First-principles data

[evGW0@r2SCAN] MgSiO3 in Ibam, +3.38% shear strain between [001] and [010]: theoretical band gap = 7.57 eV; vs experimental value: unstrained MgSiO3 (enstatite, Pbca): band gap 8.8 eV (300 K, normal-incidence specular reflectance)